{"compound": "cubic yttrium monoantimonide", "space_group": "#225", "system": "keeping the ScSb lattice", "method": "DFT (PBEsol)", "density of states within about 0.2 eV of the Fermi level [states/eV per atom]": 0.156, "mean Fermi velocity [10⁵ m/s]": 8.356}
{"compound": "cubic LiTl", "space_group": "#227", "system": "keeping the LiCd lattice", "method": "AM05", "density of states within about 0.2 eV of the Fermi level [states/eV per atom]": 0.208, "elastic constant C11 [GPa]": 66.10, "elastic constant C12 [GPa]": 74.30, "elastic constant C44 [GPa]": 27.00}
{"compound": "hexagonal BNPTi", "space_group": "#187", "method": "rev-vdW-DF2", "density of states within about 0.2 eV of the Fermi level [states/eV per atom]": 0.267, "mean Fermi velocity [10⁵ m/s]": 5.479}
{"compound": "ZrNbB4", "space_group": "P6/mmm", "system": "on the lattice of TiNbB4", "method": "r2SCAN meta-GGA", "density of states within about 0.2 eV of the Fermi level [states/eV per atom]": 0.194, "shear modulus (Hill average) [GPa]": 294.1, "Young's modulus (Hill average) [GPa]": 702.0, "elastic constant C11 [GPa]": 761.7, "elastic constant C12 [GPa]": 148.3, "elastic constant C13 [GPa]": 245.5}
{"compound": "orthorhombic C5Hf2NbTa2", "space_group": "#44", "method": "DFT (PBEsol)", "density of states within about 0.2 eV of the Fermi level [states/eV per atom]": 0.309}
{"compound": "tetragonal cupric selenide", "space_group": "#129", "system": "+2.4% (001) biaxial strain", "method": "PBE+D3(BJ)", "density of states within about 0.2 eV of the Fermi level [states/eV per atom]": 0.730, "energy relative to the unstrained cell [meV/atom]": 5.305, "mean in-plane stress, positive in tension [GPa]": 1.952}
{"compound": "VSe2", "system": "sheet", "method": "DFT (PBEsol)", "density of states within about 0.2 eV of the Fermi level [states/eV per atom]": 0.553, "spin polarisation near the Fermi level [%]": -10.46}
{"compound": "trigonal PtSTe", "space_group": "#156", "method": "optB88-vdW", "density of states within about 0.2 eV of the Fermi level [states/eV per atom]": 0.262, "mean Fermi velocity [10⁵ m/s]": 4.534}